DFT results

r2SCAN run on Cu (copper) (space group Fm-3m), brittle cleavage along a (100) sheet of Ir solutes occupying Cu lattice sites, Ir areal density 3.92 nm⁻², i.e. 1 per 4 in-plane primitive cells, uncharged cell, interlayer spacing 1.79 Å at the cut finished: cohesive stress at a rigid separation of 0.25 Å = 20.6 GPa, cohesive stress at a rigid separation of 0.45 Å = 26.2 GPa, cohesive stress at a rigid separation of 0.56 Å = 26.8 GPa, cohesive stress at a rigid separation of 0.65 Å = 26.4 GPa, cohesive stress at a rigid separation of 0.9 Å = 22.7 GPa, cohesive stress at a rigid separation of 1.4 Å = 13.8 GPa